Simulation summary

| Formula | Space group | Functional | Formation energy [eV atom⁻¹] | experiment |
|---|---|---|---|---|
| monoclinic BiSb3Se6 | P21/m, monoclinic | r2SCAN+rVV10 | -0.30 | - |
| tetragonal B2Fe5Ge | I4/mcm, tetragonal | r2SCAN meta-GGA | -0.16 | - |
| rhombohedral Mg3MnNi3O8 | R-3m, rhombohedral | r2SCAN+U | -2.11 | - |
| B-type yttrium sesquioxide | - | r2SCAN meta-GGA | -3.84 | Y2O3 (Ia-3): formation enthalpy = -3.9561 eV/atom |
| cubic MnTi3 | Fm-3m, cubic | r2SCAN meta-GGA | -0.06 | - |
| cubic AsBr3Ca3 | Pm-3m, cubic | r2SCAN meta-GGA | -2.05 | - |
| orthorhombic cesium tetrafluoridobromate(III) | Immm, orthorhombic | r2SCAN+rVV10 | -1.80 | - |
| hexagonal Cu2Si | P-62m, hexagonal | r2SCAN meta-GGA | 0.03 | - |
| hexagonal CaGe2Ir3 | P6/mmm, hexagonal | r2SCAN meta-GGA | -0.56 | - |
| orthorhombic B4Mn2V | Immm, orthorhombic | r2SCAN meta-GGA | -0.63 | - |
| tetragonal NTa2Zr | P4/nmm, tetragonal | r2SCAN meta-GGA | -0.94 | - |
| triclinic Ag5Au2Pd2 | P-1, triclinic | r2SCAN meta-GGA | -0.10 | - |
| YCoGa3Ge | I4/mmm | r2SCAN meta-GGA | -0.35 | - |
| monoclinic MoO7P2 | C2, monoclinic | r2SCAN+U | -2.33 | - |
| triclinic CuFe2O12V3 | P-1, triclinic | r2SCAN+U | -1.90 | - |
| monoclinic ordered Cs0.5Na0.5B5O9H2 | Pc, monoclinic | r2SCAN meta-GGA | -2.33 | - |
| Cs2PdAs2 | Cmcm | r2SCAN+rVV10 | -0.66 | - |
| hexagonal lithium rubidium molybdate | P63, hexagonal | r2SCAN meta-GGA | -2.31 | - |
| LiNi4Sb12 | Im-3 | r2SCAN meta-GGA | -0.14 | - |
| rhombohedral ordered Hg0.5Zn0.5S | R3m, rhombohedral | HSE06 hybrid DFT | -0.58 | - |
| monoclinic silicon(IV) oxide | C2/m, monoclinic | r2SCAN meta-GGA | -3.00 | SiO2 (amorphous): formation enthalpy = -903.49 kJ/mol (298.15 K) |
| cubic ordered GaAs0.75P0.25 | P-43m, cubic | r2SCAN+rVV10 | -0.45 | - |
| Pr3NiSi3 | Imm2 | r2SCAN meta-GGA | -0.76 | - |
| hexagonal NaO4PSr | P61, hexagonal | r2SCAN meta-GGA | -2.83 | - |
| tetragonal CrCs4Se4 | P42/nmc, tetragonal | r2SCAN+rVV10 | -1.20 | - |
| orthorhombic As2K2Pd | Cmcm, orthorhombic | r2SCAN+rVV10 | -0.61 | - |
| Pb2CrF7 | P21/c | r2SCAN+U | -2.79 | - |
| triclinic C2LiMnO6 | P-1, triclinic | HSE06 hybrid DFT | -1.69 | - |
| orthorhombic AgBaSe3Y | Cmcm, orthorhombic | r2SCAN+rVV10 | -1.82 | - |
| tetragonal Ba2CuO4Sc | P4/mmm, tetragonal | r2SCAN meta-GGA | -2.80 | - |
| Ti3Mo3B4 | Amm2 | r2SCAN meta-GGA | -0.72 | - |
| hexagonal Ru3Tc | P63/mmc, hexagonal | r2SCAN meta-GGA | -0.07 | - |